DFT results

- cubic TiPdNiSn (F4̄3m): HSE06 ΔEf -0.60 eV atom⁻¹
- tetragonal Y₆InAgZn₄ (I4/mmm): r2SCAN+SOC ΔEf -0.44 eV atom⁻¹
- trigonal CsSnSbBr₆ (P312): MACE-MPA-0 (machine-learned potential) ΔEf -1.14 eV atom⁻¹
- rhombohedral Lu₅N₄ (R3̄m): rVV10 ΔEf -1.64 eV atom⁻¹
- orthorhombic MgZn₃S₂Se₂ (Fmm2): PET-OMat-S (machine-learned potential) ΔEf -0.89 eV atom⁻¹
- tetragonal Zn₂SeTe (I4̄2d): PBEsol+D3 ΔEf -0.49 eV atom⁻¹
- Cs2AgRhH6 (P-3m1): OFR2 ΔEf -0.29 eV atom⁻¹
- Sr2Ag3In (Cm): BLYP (remark: doubtful: it includes the strain energy of another functional's geometry) ΔEf -0.41 eV atom⁻¹
- orthorhombic Ta₅Al (Cmmm): HSE06 ΔEf -0.11 eV atom⁻¹
- orthorhombic Ta₅Pt₃ (Cmmm): BEEF-vdW ΔEf -0.41 eV atom⁻¹
- tetragonal TiGeAs (I4mm): HSE06 ΔEf -0.49 eV atom⁻¹
- hexagonal WNiGa (P6̄2m): r²SCAN ΔEf 0.11 eV atom⁻¹
- tetragonal FeCu₂Sn₄ (I4/mmm): HSE06 ΔEf 0.41 eV atom⁻¹
- monoclinic NaPSe₃ (C2/m): AM05 (remark: doubtful: it includes the strain energy of another functional's geometry) ΔEf -0.43 eV atom⁻¹
- orthorhombic Ag₃PdCu₂Sn₂ (Amm2): LDA ΔEf -0.07 eV atom⁻¹
- tetragonal CsLiMgS₂ (I4̄m2): r²SCAN ΔEf -1.61 eV atom⁻¹
- orthorhombic ZrNbW₂N₄ (Pmm2): r²SCAN ΔEf -0.89 eV atom⁻¹
- tetragonal FePt₄Ni₄ (I4/mmm): BLYP (remark: doubtful: it includes the strain energy of another functional's geometry) ΔEf -0.06 eV atom⁻¹
- SnGeAs2 (I-42d): HSE06 ΔEf 0.17 eV atom⁻¹
- hexagonal CoAl₂ (P6̄2m): AM05 (remark: doubtful: it includes the strain energy of another functional's geometry) ΔEf -0.40 eV atom⁻¹
- Ag8InSn3 (Imm2): SevenNet-0 (machine-learned potential) ΔEf -0.03 eV atom⁻¹
- orthorhombic TaNbW₂ (Imm2): PBEsol ΔEf -0.08 eV atom⁻¹
- tetragonal BaCd₂AgZn (I4mm): r²SCAN ΔEf -0.25 eV atom⁻¹
- hexagonal ScPdSi (P6̄m2): r²SCAN ΔEf -0.98 eV atom⁻¹